Computed values

reaction of the HF2⁻ anion with Ga(OH)2(H2O)–OGa(OH)2(H2O) (model compound for Ga2O3) that cleaves the Ga–O linkage in water, 3 additional explicit waters, etchant concentration 1 mol/L, via initial coordination of the entering group to the metal by r2SCAN-D4/SMD//B3LYP-D4 (remark: this method missed its lab check; includes the metal's uptake of water; the metal may hold too few waters; forms with a further bridge, which can be much lower, were left out) -> ΔG_RC relative to isolated reactants (T = 25 °C) -15.4 kJ/mol, first transition-state free energy referenced to the reactants at infinite separation (gallium–fluorine bond formation, 25 °C) -8.2 kJ/mol, G(first intermediate) − G(separated reactants) at 25 °C (intermediate with the bond intact and a new non-water group on the metal) -30.9 kJ/mol
reaction Si3H8* → SiH3SiH2SiH2* + H* on Si-terminated MnP-type RhSi(011) (axes b < a < c) precovered with 4.4 PF3 per nm², slab area 1.58 × 10⁻¹⁴ cm² per cell by RPBE//rev-vdW-DF2 (remark: the saddle has no imaginary mode on a rigid slab; any barrier to entering the layer is left out) -> apparent activation energy relative to the gas-phase reactant 0.97 eV